With r²SCAN, we obtain for Mg substituting for Cu at the Σ5 (310)[001] symmetric tilt grain boundary in θ-CuAl2 (1.1 solute atoms per nm²) (remark: not checked against measurements; may include another fault beside the boundary) an energy of segregation from the same kind of site in bulk CuAl₂ to the most stable site (negative if bound) of -0.26 eV.

With HISS, we obtain for a Mg atom occupying a Sn lattice site in rutile tin(IV) oxide in P4₂/mnm, tetragonal (net spin 3 μB at charge +1 and 2 μB at charge 0) (remark: the same atoms are lower as another defect; the spin is unsure; such values missed their lab check) a relaxation energy in charge state +1, from the equilibrium geometry of charge state 0 of 1.34 eV, a S (q = +1, from the q = 0 geometry) of 36, an effective harmonic phonon energy of the q = +1 potential energy curve in the +1/0 configuration coordinate diagram of 33 meV, a relaxation energy in charge state 0, from the equilibrium geometry of charge state +1 of 1.36 eV, a S (q = 0, from the q = +1 geometry) of 33 and an effective harmonic phonon energy of the q = 0 potential energy curve in the +1/0 configuration coordinate diagram of 37 meV.

Calculations on hydrolysis of the Al-O bond of Al(OH)₂(H₂O)-OSi(OH)₃ under acidic conditions with H₃O⁺ in aqueous solution (cluster model of a silicate of Al) (3 further explicit waters, etchant at 1 mol/L, hydrolysis) with B3LYP-D4/C-PCM (remark: this method missed its lab check; the metal has fewer neighbors than in many solids, so may react far more easily than its film; the metal may hold too few waters; ωB97M-V's barriers on metals are below measured ones; forms with a further bridge, which can be much lower, were left out) yield a Gibbs free energy at 25 °C of the upper point relative to the lower point (points taken from the ωB97M-V barrier) of 37.5 kJ/mol.

Calculations on aluminium arsenide in F4̄3m, cubic (in uniaxial strain normal to (100), lateral lattice held) with HSE06 on r2SCAN geometries (remark: on a coarse k-mesh that may miss the band edges) yield a bandgap at the r2SCAN peak stress of 0.00 eV.